Crystal, Space group, Functional, Remark, "E_rel (reference: P-6m2 ordering, 0% unlike pairs) [meV atom⁻¹]"
WMoS4, Pmmn, r2SCAN+D3(BJ), -, -2.506
Hf4TeS, Pmma, r2SCAN-L, doubtful: it includes the strain energy of another functional's geometry, 44.63